Simulation summary

With HSE06 ΔSCF on r²SCAN+rVV10 geometries, we obtain for an O atom (bonded to H and C, and to Ga of the surface; donating an H bond to O) of intact adsorbed MeOH on amorphous InGaZnO4 with 6.9 OH per nm² (coverage 0.86 per nm²) (remark: not checked against measurements; one small patch, and a learned potential made the glass; the surface is metastable, as it has a lower form; at best metastable, as a reacted form is lower) a shift in oxygen 1s binding energy from that of oxygen bonded to hydrogen and carbon in methanol vapour of -0.84 eV.